Relaxed structures from a DFT study of Ti on Al's site in InAl3P4 (P-43m)

They can include metastable forms and reference structures, such as a clean host or a free molecule. Learned potentials proposed many of the starting structures, and made any amorphous part.

A periodic cell (Al17In6P24Ti, charge +1), relaxed in r2SCAN:
48
Lattice="-5.5794 -5.5794 5.5794 -5.5794 5.5794 5.5794 -5.5794 0 -11.1589" pbc="T T T"
P -7.068 1.451 -7.028
Al -8.342 -2.766 -5.601
In -11.146 0.003 -5.586
In -5.536 -0.003 -5.582
Al -8.4 2.813 -5.555
P -9.679 -4.125 -4.125
P -7.021 -1.443 -4.139
P -9.709 1.452 -4.119
Ti -11.164 -2.781 -2.786
Al -8.331 0.029 -2.813
Al -2.792 -0.008 -2.789
Al -11.16 2.794 -2.791
P -7.016 -4.129 -1.458
P -9.662 -1.45 -1.459
P -4.119 -1.462 -1.458
P -12.613 1.456 -1.46
P -7.026 1.463 -1.456
P -9.693 4.115 -1.465
Al -8.33 -2.81 0.017
In -11.173 0.005 0.003
In -5.583 -0.013 -0.011
In -0.043 -0.004 -0.001
Al -8.364 2.785 0.002
P -9.697 1.445 1.447
P -9.691 -4.118 1.454
P -12.608 -1.461 1.453
P -7.031 -1.451 1.46
P -1.467 -1.46 1.465
P -4.149 1.45 1.459
P -7.039 4.123 1.457
Al -11.151 -2.794 2.788
Al -5.591 -2.793 2.791
Al -13.92 -0.016 2.811
Al -8.37 -0.007 2.79
Al -2.823 -0.016 2.768
Al -11.147 2.789 2.782
Al -5.597 2.788 2.799
P -7.049 -4.119 4.126
P -9.707 -1.454 4.117
P -4.132 -1.465 4.127
P -7.046 1.444 4.135
P -4.141 4.133 4.137
Al -8.411 -2.813 5.563
In -11.155 -0.013 5.584
Al -8.377 2.784 5.582
P -7.081 -1.448 7.034
P -9.717 1.461 7.037
Al -8.409 0.028 8.393

A periodic cell (Al17In6P24Ti, charge -1, atomic moments summing to 1.5 μB), relaxed in r2SCAN:
48
Lattice="-5.5794 -5.5794 5.5794 -5.5794 5.5794 5.5794 -5.5794 0 -11.1589" pbc="T T T"
P -9.72 -1.48 -7.007
P -7.116 1.404 -6.992
Al -8.338 -2.814 -5.584
In -5.591 0.001 -5.596
Al -8.403 2.762 -5.573
P -9.626 -4.173 -4.165
P -7.022 -1.456 -4.12
P -9.722 1.446 -4.105
Ti -11.161 -2.787 -2.789
Al -5.583 -2.79 -2.784
Al -8.343 0.017 -2.778
Al -2.793 0.002 -2.787
Al -11.164 2.789 -2.79
P -4.125 -1.459 -1.453
P -12.603 1.444 -1.472
P -7.013 1.482 -1.461
P -9.694 4.128 -1.471
P -7.021 -4.136 -1.445
P -9.616 -1.414 -1.416
Al -8.339 -2.774 0.012
In -16.724 0.002 0.012
In -11.131 -0.009 -0.013
In -5.591 -0.005 -0.004
Al -8.371 2.8 -0.009
P -9.687 -4.13 1.441
P -12.602 -1.478 1.426
P -7.025 -1.45 1.483
P -1.466 -1.446 1.468
P -4.142 1.442 1.45
P -9.701 1.473 1.46
P -7.037 4.128 1.455
Al -11.148 -2.79 2.758
Al -5.598 -2.79 2.823
Al -13.913 -0.018 2.763
Al -8.37 0.015 2.79
Al -2.827 -0.02 2.818
Al -5.58 2.792 2.785
P -7.057 -4.129 4.142
P -9.714 -1.454 4.093
P -7.038 1.471 4.119
P -4.135 4.12 4.119
Al -8.404 -2.775 5.571
In -11.146 -0.008 5.579
In -5.606 -0.01 5.592
Al -8.367 2.797 5.59
P -7.125 -1.413 6.995
P -9.733 1.484 7.039
Al -8.4 0.018 8.353

A periodic cell (Al17In6P24Ti, charge -3, atomic moments summing to 1.5 μB), relaxed in r2SCAN:
48
Lattice="-5.5794 -5.5794 5.5794 -5.5794 5.5794 5.5794 -5.5794 0 -11.1589" pbc="T T T"
P -7.053 -1.441 -9.677
P -9.714 -1.493 -6.993
P -7.137 1.414 -7.008
Al -8.322 -2.829 -5.572
In -5.589 0.033 -5.622
Al -8.417 2.75 -5.585
In -11.147 -5.559 -5.54
P -9.615 -4.155 -4.148
P -7.005 -1.451 -4.131
P -9.723 1.437 -4.104
Ti -11.157 -2.786 -2.779
Al -8.327 0.025 -2.782
Al -2.791 -0.002 -2.785
Al -11.16 2.775 -2.785
P -4.122 -1.456 -1.455
P -12.602 1.432 -1.475
P -7.008 1.492 -1.46
P -9.688 4.137 -1.484
P -7.012 -4.135 -1.448
P -9.583 -1.425 -1.434
Al -8.326 -2.778 0.004
In -11.112 -0.019 -0.04
In -5.596 -0.016 -0.006
Al -8.377 2.801 -0.019
P -9.681 -4.124 1.437
P -12.601 -1.485 1.404
P -4.157 1.448 1.449
P -7.022 -1.447 1.493
P -9.699 1.469 1.455
P -7.046 4.128 1.455
Al -11.15 -2.785 2.75
Al -5.595 -2.784 2.828
Al -13.896 -0.007 2.754
Al -8.365 0.016 2.795
Al -2.85 -0.017 2.819
Al -11.158 2.787 2.788
Al -5.592 2.796 2.793
P -7.062 -4.128 4.147
P -9.719 -1.448 4.085
P -7.037 1.465 4.136
P -4.156 4.125 4.127
Al -8.416 -2.769 5.573
In -11.145 -0.018 5.582
In -5.615 -0.042 5.616
Al -8.366 2.811 5.596
P -7.148 -1.433 7.015
P -9.736 1.487 7.037
Al -8.416 0.01 8.356

A periodic cell (Al17In6P24Ti, charge -3, atomic moments summing to 1.9 μB), relaxed in r2SCAN:
48
Lattice="-5.5794 -5.5794 5.5794 -5.5794 5.5794 5.5794 -5.5794 0 -11.1589" pbc="T T T"
P -7.045 -1.437 -9.689
P -9.71 -1.485 -7.006
P -7.131 1.414 -6.985
In -11.138 -5.567 -5.562
Al -8.328 -2.821 -5.584
In -5.598 0.012 -5.599
Al -8.414 2.756 -5.574
P -9.613 -4.16 -4.169
P -7.021 -1.463 -4.115
P -9.726 1.437 -4.101
Ti -11.165 -2.809 -2.786
Al -5.577 -2.791 -2.782
Al -8.354 0.002 -2.773
Al -2.791 0.004 -2.789
Al -11.162 2.781 -2.791
P -4.121 -1.45 -1.452
P -12.594 1.437 -1.475
P -7.025 1.484 -1.46
P -9.697 4.135 -1.471
P -7.024 -4.13 -1.447
P -9.615 -1.439 -1.417
Al -8.339 -2.772 0.017
In -11.123 -0.025 -0.021
In -5.596 0.001 -0.008
Al -8.379 2.805 -0.009
P -9.693 -4.127 1.445
P -12.611 -1.484 1.425
P -4.143 1.447 1.446
P -7.019 -1.441 1.491
P -9.706 1.476 1.458
P -7.038 4.134 1.454
Al -11.155 -2.787 2.762
Al -5.588 -2.789 2.819
Al -13.914 -0.01 2.761
Al -8.369 0.029 2.79
Al -2.831 -0.008 2.818
Al -5.585 2.788 2.782
P -7.049 -4.128 4.139
P -9.719 -1.442 4.087
P -7.034 1.474 4.124
P -4.14 4.115 4.113
Al -8.403 -2.771 5.565
In -11.146 0.001 5.579
In -5.612 -0.025 5.599
Al -8.361 2.804 5.591
P -7.124 -1.434 6.994
P -9.72 1.482 7.037
Al -8.388 0.005 8.351

A periodic cell (Al17In6P24Ti, charge -2, atomic moments summing to 1.7 μB), relaxed in r2SCAN:
48
Lattice="-5.5794 -5.5794 5.5794 -5.5794 5.5794 5.5794 -5.5794 0 -11.1589" pbc="T T T"
P -7.049 -1.442 -9.687
P -9.718 -1.487 -6.997
P -7.126 1.411 -7
In -11.14 -5.562 -5.551
Al -8.33 -2.823 -5.577
In -5.597 0.011 -5.608
Al -8.413 2.754 -5.583
P -9.615 -4.164 -4.153
P -7.014 -1.457 -4.121
P -9.723 1.438 -4.103
Ti -11.163 -2.787 -2.787
Al -5.577 -2.788 -2.787
Al -8.337 0.013 -2.777
Al -2.792 0.004 -2.79
Al -11.165 2.782 -2.79
P -4.121 -1.454 -1.454
P -12.6 1.436 -1.473
P -7.01 1.486 -1.46
P -9.693 4.133 -1.476
P -7.016 -4.133 -1.45
P -9.599 -1.426 -1.425
Al -8.331 -2.773 0.008
In -11.121 -0.024 -0.029
In -5.593 -0.006 -0.004
Al -8.373 2.804 -0.014
P -9.686 -4.128 1.436
P -12.603 -1.484 1.414
P -7.022 -1.446 1.489
P -4.146 1.446 1.451
P -9.7 1.472 1.455
P -7.04 4.129 1.454
Al -11.148 -2.786 2.754
Al -5.596 -2.789 2.827
Al -13.904 -0.017 2.758
Al -8.369 0.019 2.79
Al -2.836 -0.015 2.824
Al -5.585 2.79 2.788
P -7.058 -4.129 4.145
P -9.717 -1.448 4.089
P -7.038 1.47 4.126
P -4.148 4.121 4.121
Al -8.409 -2.773 5.573
In -11.148 -0.007 5.578
In -5.615 -0.023 5.607
Al -8.366 2.8 5.594
P -7.141 -1.424 7.004
P -9.734 1.485 7.038
Al -8.405 0.014 8.355

A periodic cell (Al17In6P24Ti, atomic moments summing to 0.8 μB), relaxed in r2SCAN:
48
Lattice="-5.5794 -5.5794 5.5794 -5.5794 5.5794 5.5794 -5.5794 0 -11.1589" pbc="T T T"
In -5.595 0.011 -11.138
P -9.719 -1.482 -7.017
P -7.115 1.426 -7.02
Al -8.329 -2.795 -5.598
In -11.169 -0.023 -5.561
In -5.556 0.011 -5.614
Al -8.406 2.783 -5.567
P -9.623 -4.149 -4.143
P -7.007 -1.442 -4.148
P -9.717 1.444 -4.114
Ti -11.16 -2.788 -2.79
Al -8.323 0.024 -2.804
Al -2.788 -0.009 -2.793
Al -11.159 2.788 -2.793
P -7.009 -4.136 -1.463
P -4.119 -1.466 -1.463
P -9.605 -1.441 -1.451
P -12.601 1.444 -1.471
P -7.008 1.47 -1.466
P -9.685 4.119 -1.477
Al -8.322 -2.797 0.009
In -11.144 -0.023 -0.03
In -5.582 -0.014 -0.012
Al -8.361 2.787 -0.011
P -9.682 -4.129 1.438
P -12.594 -1.48 1.427
P -9.695 1.444 1.436
P -7.023 -1.453 1.468
P -1.468 -1.456 1.466
P -4.149 1.443 1.457
P -7.035 4.117 1.455
Al -11.139 -2.796 2.766
Al -5.597 -2.797 2.806
Al -13.901 -0.026 2.776
Al -8.368 -0.002 2.786
Al -2.833 -0.027 2.795
Al -11.147 2.784 2.771
Al -5.591 2.783 2.802
P -7.053 -4.129 4.135
P -9.71 -1.457 4.104
P -7.043 1.442 4.138
P -4.147 4.133 4.138
Al -8.413 -2.799 5.566
In -11.151 -0.014 5.579
Al -8.374 2.786 5.585
P -7.129 -1.438 7.022
P -9.729 1.469 7.038
Al -8.412 0.023 8.375

A periodic cell (Al35In12P48Ti, charge +1), relaxed in r2SCAN:
96
Lattice="5.5794 11.1589 5.5794 5.5794 5.5794 -11.1589 -5.5794 11.1589 -5.5794" pbc="T T T"
P 4.114 12.611 -12.612
P 1.454 15.281 -12.613
In -0.01 11.169 -11.161
Al 2.793 13.951 -11.151
In 0.022 16.742 -11.147
Al 2.82 19.513 -11.135
P 4.105 9.702 -9.699
P 1.451 12.623 -9.702
P -1.459 15.293 -9.716
P 4.129 15.289 -9.708
P 1.462 18.204 -9.694
P 4.133 20.869 -9.703
Ti 5.583 8.359 -8.367
Al 0.002 13.967 -8.372
Al 5.582 13.961 -8.37
Al 2.797 16.737 -8.366
Al 5.58 19.525 -8.369
Al 2.79 22.31 -8.367
Al 8.366 22.308 -8.369
Al 5.579 25.102 -8.369
Al 2.764 11.181 -8.349
P 4.083 7.036 -7.036
P 1.444 9.711 -7.034
P 7.062 9.706 -7.037
P -1.457 12.625 -7.047
P 4.118 12.629 -7.045
P 1.455 15.292 -7.035
P 7.035 15.288 -7.032
P 4.115 18.207 -7.039
P 1.454 20.866 -7.032
P 7.026 20.866 -7.032
P 4.113 23.783 -7.042
Al -2.79 8.372 -5.574
Al 2.76 8.396 -5.556
In -0.002 11.179 -5.575
In 5.555 11.178 -5.576
Al 8.365 13.949 -5.584
Al -2.759 13.982 -5.603
Al 2.787 13.958 -5.578
In 5.569 16.745 -5.588
In 11.134 16.745 -5.589
In 0.011 16.76 -5.583
Al 2.787 19.534 -5.576
Al 8.341 19.512 -5.598
P 1.45 7.035 -4.122
P -1.446 9.703 -4.125
P 4.128 9.704 -4.125
P -4.082 12.618 -4.123
P 1.466 12.619 -4.122
P 7.042 12.609 -4.127
P -1.438 15.291 -4.127
P 4.126 15.287 -4.129
P 9.705 15.282 -4.125
P 1.464 18.202 -4.114
P 7.024 18.2 -4.121
P 4.123 20.87 -4.125
Al 2.792 5.586 -2.794
Al 0.004 8.371 -2.781
Al 5.581 8.374 -2.781
Al -2.759 11.136 -2.764
Al 2.789 11.158 -2.787
Al 5.572 13.945 -2.797
Al 0.015 13.953 -2.79
Al 2.791 16.735 -2.789
Al 8.337 16.714 -2.814
Al -2.757 16.761 -2.809
Al 0.007 19.539 -2.789
Al 5.567 19.534 -2.789
Al 2.787 22.321 -2.793
P 1.453 4.129 -1.458
P 4.118 7.043 -1.461
P 1.458 9.704 -1.453
P -1.447 12.623 -1.459
P 4.12 12.618 -1.463
P 1.458 15.286 -1.452
P 7.023 15.281 -1.457
P -1.45 18.206 -1.456
P 4.114 18.204 -1.46
P 1.457 20.877 -1.442
In 0.026 5.602 -0.005
Al 2.799 8.379 0.001
In 0.012 11.166 0.004
In 5.579 11.168 -0.002
Al 2.793 13.95 -0.002
Al 8.363 13.95 -0.004
In 0.008 16.746 0
In 5.568 16.746 -0.006
P 1.466 7.046 1.464
P 4.131 9.711 1.457
P 1.463 12.623 1.459
P 7.037 12.621 1.458
P 4.124 15.286 1.453
P 1.463 18.199 1.463
Al 2.786 11.156 2.785
Al 5.58 13.954 2.781
P 4.117 12.629 4.113

A periodic cell (Al35In12P48Ti, charge -1, atomic moments summing to 1.5 μB), relaxed in r2SCAN:
96
Lattice="5.5794 11.1589 5.5794 5.5794 5.5794 -11.1589 -5.5794 11.1589 -5.5794" pbc="T T T"
Al -0.001 13.961 -13.947
P 4.112 12.62 -12.621
P 1.456 15.293 -12.614
In 0.003 11.167 -11.163
In 5.557 11.151 -11.152
Al 2.784 13.953 -11.166
In -0.029 16.75 -11.171
In 5.578 22.328 -11.158
Al 2.811 19.546 -11.149
P 4.048 9.736 -9.742
P 1.446 12.636 -9.709
P -1.462 15.279 -9.696
P 4.131 15.278 -9.709
P 1.46 18.193 -9.711
P 7.04 18.186 -9.693
P 4.141 20.867 -9.688
P 7.037 23.778 -9.696
Ti 5.58 8.362 -8.369
Al -2.78 11.154 -8.374
Al 2.766 11.162 -8.39
Al 5.581 13.934 -8.372
Al -0.001 13.953 -8.382
Al 2.786 16.732 -8.381
Al 5.58 19.526 -8.369
Al 2.788 22.316 -8.367
Al 8.367 22.311 -8.368
P -1.436 12.613 -7.062
P 4.036 6.995 -7.003
P 1.45 9.701 -7.033
P 7.116 9.739 -7
P 4.116 12.605 -7.044
P 1.457 15.278 -7.042
P 7.03 15.276 -7.034
P 4.118 18.189 -7.047
P 9.696 18.192 -7.029
P 1.45 20.859 -7.035
P 7.018 20.861 -7.049
P 4.117 23.781 -7.038
Al 2.784 2.788 -5.572
In -0.002 5.586 -5.571
Al 2.764 8.342 -5.567
Al -2.787 8.366 -5.578
In -5.552 11.17 -5.569
In -0.001 11.158 -5.585
In 5.603 11.15 -5.592
Al -2.765 13.924 -5.591
Al 2.791 13.937 -5.588
Al 8.375 13.954 -5.571
In 0.004 16.738 -5.587
In 5.576 16.738 -5.578
Al 2.795 19.525 -5.586
Al 8.348 19.541 -5.587
P -4.038 12.575 -4.157
P 1.443 7.026 -4.092
P -1.432 9.682 -4.13
P 4.123 9.696 -4.139
P 1.463 12.61 -4.122
P 7.036 12.624 -4.112
P -1.443 15.284 -4.132
P 4.118 15.273 -4.128
P 9.702 15.293 -4.123
P 1.465 18.192 -4.129
P 7.032 18.184 -4.123
P 4.13 20.858 -4.132
Al -0.001 2.785 -2.776
Al 2.782 5.563 -2.78
Al -0.004 8.355 -2.781
Al 5.579 8.365 -2.803
Al -2.766 11.138 -2.812
Al 2.79 11.137 -2.797
Al 0 13.943 -2.794
Al 5.567 13.937 -2.786
Al -2.761 16.745 -2.772
Al 2.789 16.729 -2.791
Al 8.342 16.713 -2.764
Al 0.021 19.535 -2.792
Al 5.585 19.522 -2.792
P 4.122 7.035 -1.465
P 1.454 9.693 -1.452
P -1.454 12.613 -1.459
P 4.103 12.609 -1.462
P 1.452 15.279 -1.452
P -1.437 18.223 -1.46
P 4.119 18.192 -1.463
P 1.47 20.859 -1.464
P 1.455 4.116 -1.442
P 7.002 15.257 -1.443
Al 2.79 8.359 0.002
In 0.003 11.162 -0.005
In 5.576 11.164 -0.004
Al 2.785 13.944 0.007
P 1.464 7.025 1.457
P 4.131 9.697 1.451
P 7.033 12.611 1.462
P 4.124 15.277 1.458
Al 2.798 11.148 2.797

A periodic cell (Al35In12P48Ti, atomic moments summing to 0.8 μB), relaxed in r2SCAN:
96
Lattice="5.5794 11.1589 5.5794 5.5794 5.5794 -11.1589 -5.5794 11.1589 -5.5794" pbc="T T T"
Al -0.002 13.954 -13.947
P 4.115 12.606 -12.606
P 1.455 15.289 -12.613
In -0.008 11.171 -11.162
Al 2.788 13.951 -11.158
In -0.005 16.764 -11.176
In 5.58 5.605 -11.142
In 5.581 11.153 -11.142
Al 2.825 19.531 -11.141
P 4.055 9.715 -9.716
P 1.444 12.633 -9.707
P -1.458 15.297 -9.718
P 4.132 15.282 -9.71
P 1.462 18.2 -9.708
P 4.144 20.868 -9.694
P 7.041 23.78 -9.691
Ti 5.586 8.361 -8.368
Al -2.786 11.163 -8.371
Al 2.758 11.173 -8.373
Al 5.583 13.945 -8.373
Al 0 13.968 -8.384
Al 2.792 16.734 -8.378
Al 5.581 19.525 -8.369
Al 2.788 22.312 -8.371
Al 8.365 22.308 -8.365
P -1.443 12.625 -7.059
P 4.034 7.021 -7.03
P 1.44 9.708 -7.033
P 7.116 9.72 -7.022
P 4.117 12.614 -7.048
P 1.458 15.288 -7.042
P 7.031 15.281 -7.034
P 4.114 18.198 -7.046
P 9.696 18.202 -7.033
P 1.452 20.862 -7.036
P 7.016 20.864 -7.04
P 4.111 23.783 -7.043
Al -2.788 8.371 -5.572
Al 2.754 8.368 -5.561
In 5.58 11.15 -5.601
In -0.004 11.17 -5.58
Al 2.788 13.946 -5.587
Al -2.755 13.954 -5.598
Al 8.371 13.95 -5.58
In 5.568 16.739 -5.587
In 0.013 16.753 -5.585
Al 2.791 19.531 -5.582
Al 8.338 19.529 -5.593
P 1.442 7.027 -4.106
P -1.433 9.687 -4.125
P 4.127 9.698 -4.137
P -4.033 12.599 -4.135
P 1.466 12.613 -4.123
P 7.035 12.607 -4.131
P -1.433 15.291 -4.132
P 4.119 15.278 -4.131
P 9.702 15.289 -4.124
P 1.467 18.202 -4.119
P 7.021 18.19 -4.127
P 4.123 20.867 -4.128
Al -0.001 2.791 -2.785
Al 2.787 5.575 -2.789
Al 0.001 8.356 -2.776
Al 5.581 8.37 -2.796
Al -2.753 11.133 -2.787
Al 2.79 11.144 -2.795
Al 0.01 13.948 -2.792
Al 5.566 13.934 -2.798
Al 2.79 16.732 -2.79
Al 8.329 16.71 -2.79
Al -2.748 16.757 -2.789
Al 0.021 19.546 -2.784
Al 5.572 19.528 -2.791
P 4.123 7.038 -1.465
P 1.46 9.694 -1.452
P -1.443 12.615 -1.456
P 4.11 12.61 -1.465
P 1.457 15.283 -1.452
P 7.005 15.263 -1.454
P -1.434 18.22 -1.456
P 4.113 18.199 -1.46
P 1.454 4.123 -1.448
P 1.463 20.883 -1.44
Al 2.799 8.367 0.003
In 0.014 11.162 0
In 5.578 11.167 -0.004
Al 2.789 13.945 0.001
Al 8.361 13.951 -0.001
In 0.008 16.748 0.002
In 5.569 16.743 0
P 1.468 7.033 1.461
P 4.135 9.705 1.457
P 1.465 12.614 1.465
P 7.034 12.618 1.46
P 4.122 15.28 1.457
Al 2.794 11.151 2.794

A periodic cell (Al17In6P24Ti, charge +1), relaxed in HSE06:
48
Lattice="-5.5794 -5.5794 5.5794 -5.5794 5.5794 5.5794 -5.5794 0 -11.1589" pbc="T T T"
P -7.066 1.463 -7.046
Al -8.347 -2.763 -5.597
In -11.152 -0.002 -5.58
In -5.549 0.001 -5.585
Al -8.394 2.815 -5.56
P -9.68 -4.112 -4.108
P -7.023 -1.446 -4.133
P -9.713 1.459 -4.127
Ti -11.163 -2.781 -2.784
Al -8.34 0.031 -2.821
Al -2.789 -0.007 -2.791
Al -11.162 2.794 -2.789
Al -5.576 2.789 -2.786
P -7.023 -4.119 -1.462
P -9.662 -1.462 -1.47
P -4.121 -1.46 -1.459
P -12.611 1.46 -1.452
P -7.024 1.451 -1.457
P -9.699 4.118 -1.46
Al -8.342 -2.818 0.022
In -11.168 -0.001 -0.003
In -5.575 -0.01 -0.003
In -0.031 0.003 0.001
Al -8.36 2.784 -0.005
P -9.692 1.442 1.44
P -9.704 -4.124 1.46
P -12.608 -1.458 1.453
P -7.036 -1.453 1.455
P -4.137 1.459 1.463
P -7.039 4.119 1.456
Al -5.589 -2.791 2.786
Al -13.923 -0.016 2.815
Al -8.37 -0.007 2.79
Al -2.817 -0.019 2.764
Al -11.142 2.785 2.777
Al -5.599 2.785 2.8
P -7.041 -4.122 4.122
P -9.706 -1.454 4.123
P -4.134 -1.461 4.127
P -7.048 1.443 4.139
P -4.139 4.131 4.134
Al -8.399 -2.814 5.561
In -11.163 -0.009 5.58
Al -8.381 2.784 5.584
P -9.718 1.453 7.037
P -7.04 4.119 7.037
P -7.076 -1.461 7.051
Al -8.403 0.029 8.398

A periodic cell (Al17In6P24Ti, net moment 1 μB), relaxed in HSE06:
48
Lattice="-5.5794 -5.5794 5.5794 -5.5794 5.5794 5.5794 -5.5794 0 -11.1589" pbc="T T T"
In -5.585 0.011 -11.14
P -7.117 1.43 -7.024
Al -8.333 -2.798 -5.596
In -11.173 -0.024 -5.561
In -5.568 0.011 -5.608
Al -8.403 2.781 -5.567
P -9.623 -4.146 -4.138
P -7.01 -1.452 -4.14
P -9.718 1.444 -4.116
Ti -11.16 -2.788 -2.789
Al -8.325 0.024 -2.805
Al -2.787 -0.01 -2.794
Al -11.157 2.789 -2.795
P -7.015 -4.134 -1.466
P -4.119 -1.463 -1.458
P -9.602 -1.444 -1.454
P -12.599 1.447 -1.472
P -7.007 1.469 -1.466
P -9.693 4.124 -1.47
Al -8.325 -2.797 0.01
In -11.141 -0.023 -0.032
In -5.582 -0.01 -0.007
Al -8.364 2.785 -0.013
P -9.684 -4.133 1.438
P -12.592 -1.48 1.429
P -9.699 1.444 1.435
P -7.035 4.117 1.449
P -7.025 -1.454 1.47
P -1.463 -1.454 1.462
P -4.139 1.445 1.458
Al -11.139 -2.798 2.764
Al -5.598 -2.797 2.807
Al -13.906 -0.028 2.775
Al -8.367 0.003 2.786
Al -2.831 -0.029 2.796
Al -11.145 2.783 2.777
Al -5.59 2.783 2.794
P -7.052 -4.132 4.136
P -9.71 -1.456 4.1
P -4.142 -1.483 4.143
P -7.037 1.447 4.136
P -4.145 4.126 4.132
Al -8.409 -2.796 5.563
In -11.15 -0.01 5.576
Al -8.372 2.785 5.586
P -7.13 -1.442 7.025
P -9.728 1.47 7.04
Al -8.409 0.023 8.375

A periodic cell (Al17In6P24Ti, charge -1, net moment 2 μB), relaxed in HSE06 with forces of up to 0.11 eV/Å left:
48
Lattice="-5.5794 -5.5794 5.5794 -5.5794 5.5794 5.5794 -5.5794 0 -11.1589" pbc="T T T"
P -9.726 -1.487 -7.006
P -7.128 1.4 -6.992
Al -8.34 -2.819 -5.584
In -5.61 -0.005 -5.59
Al -8.401 2.761 -5.573
P -9.618 -4.175 -4.163
P -7.029 -1.469 -4.106
P -9.722 1.446 -4.106
Ti -11.164 -2.782 -2.788
Al -5.579 -2.791 -2.775
Al -8.341 0.022 -2.773
Al -2.789 0.003 -2.792
Al -11.159 2.792 -2.791
P -7.039 -4.132 -1.458
P -12.596 1.451 -1.474
P -7.004 1.486 -1.46
P -9.7 4.133 -1.46
P -9.6 -1.412 -1.412
P -4.124 -1.446 -1.449
Al -8.339 -2.772 0.017
In -16.709 -0.004 0.011
In -11.13 -0.011 -0.021
In -5.587 0.004 0.005
Al -8.373 2.795 -0.009
P -9.692 -4.139 1.434
P -12.592 -1.483 1.425
P -7.034 4.13 1.445
P -7.026 -1.444 1.488
P -1.461 -1.446 1.462
P -4.125 1.449 1.456
P -9.711 1.471 1.456
Al -11.14 -2.792 2.756
Al -5.602 -2.792 2.822
Al -13.918 -0.028 2.755
Al -8.372 0.023 2.791
Al -2.826 -0.028 2.822
Al -5.585 2.786 2.777
P -7.048 -4.14 4.145
P -9.717 -1.446 4.094
P -7.037 1.473 4.126
P -4.135 4.108 4.107
Al -8.399 -2.772 5.563
In -11.153 0.007 5.572
In -5.609 -0.01 5.593
Al -8.372 2.799 5.592
P -7.139 -1.407 6.988
P -9.733 1.483 7.044
Al -8.397 0.02 8.356

A periodic cell (Al17In6P24Ti, charge -2, net moment 3 μB), relaxed in HSE06:
48
Lattice="-5.5794 -5.5794 5.5794 -5.5794 5.5794 5.5794 -5.5794 0 -11.1589" pbc="T T T"
P -7.041 -1.442 -9.685
P -9.72 -1.489 -6.997
P -7.13 1.401 -6.999
In -11.142 -5.564 -5.559
Al -8.336 -2.834 -5.578
In -5.597 0.011 -5.6
Al -8.409 2.744 -5.58
P -9.614 -4.175 -4.153
P -7.02 -1.463 -4.121
P -9.721 1.437 -4.102
Ti -11.164 -2.783 -2.789
Al -5.58 -2.787 -2.785
Al -8.328 0.02 -2.771
Al -2.791 -0.006 -2.79
Al -11.162 2.777 -2.791
P -7.023 -4.131 -1.452
P -4.124 -1.455 -1.451
P -12.6 1.441 -1.475
P -7.003 1.492 -1.457
P -9.701 4.135 -1.473
P -9.592 -1.415 -1.42
Al -8.334 -2.768 0.011
In -11.128 -0.018 -0.025
In -5.592 -0.011 0
Al -8.376 2.808 -0.016
P -9.684 -4.132 1.438
P -12.601 -1.489 1.417
P -9.707 1.471 1.449
P -7.024 -1.447 1.494
P -4.14 1.451 1.452
P -7.037 4.126 1.451
Al -11.145 -2.785 2.752
Al -5.597 -2.788 2.828
Al -13.904 -0.021 2.759
Al -8.373 0.02 2.789
Al -2.838 -0.016 2.821
Al -5.583 2.79 2.788
P -7.057 -4.133 4.141
P -9.718 -1.449 4.088
P -7.038 1.47 4.128
P -4.141 4.118 4.12
Al -8.404 -2.771 5.57
In -11.148 -0.01 5.577
In -5.611 -0.013 5.6
Al -8.363 2.805 5.597
P -7.148 -1.411 6.995
P -9.737 1.492 7.037
Al -8.409 0.024 8.351

A periodic cell (Al17In6P24Ti, charge +1), relaxed in DD-RSH-CAM:
48
Lattice="-5.5794 -5.5794 5.5794 -5.5794 5.5794 5.5794 -5.5794 0 -11.1589" pbc="T T T"
P -7.067 1.469 -7.05
Al -8.348 -2.762 -5.597
In -11.152 -0.004 -5.579
In -5.549 0.003 -5.587
Al -8.393 2.816 -5.559
P -9.679 -4.107 -4.104
P -7.024 -1.447 -4.132
P -9.712 1.461 -4.125
Ti -11.163 -2.781 -2.784
Al -8.341 0.03 -2.821
Al -2.789 -0.007 -2.791
Al -11.162 2.794 -2.789
Al -5.576 2.789 -2.786
P -7.025 -4.117 -1.464
P -9.661 -1.468 -1.475
P -4.118 -1.463 -1.462
P -12.613 1.462 -1.453
P -7.026 1.452 -1.459
P -9.697 4.115 -1.462
Al -8.343 -2.818 0.021
In -11.168 -0.002 -0.004
In -5.575 -0.01 -0.004
In -0.031 0.004 0.003
Al -8.36 2.783 -0.005
P -9.691 1.443 1.442
P -9.702 -4.122 1.462
P -12.61 -1.459 1.456
P -7.038 -1.455 1.457
P -1.462 -1.462 1.459
P -4.135 1.461 1.465
P -7.041 4.117 1.458
Al -5.589 -2.791 2.786
Al -13.924 -0.015 2.815
Al -8.37 -0.007 2.791
Al -2.817 -0.018 2.764
Al -11.142 2.785 2.777
Al -5.599 2.785 2.8
P -7.043 -4.12 4.12
P -9.703 -1.457 4.12
P -4.131 -1.463 4.124
P -7.049 1.445 4.138
P -4.137 4.129 4.132
Al -8.399 -2.814 5.562
In -11.163 -0.009 5.58
Al -8.381 2.784 5.585
P -9.716 1.454 7.039
P -7.077 -1.466 7.057
Al -8.402 0.029 8.399
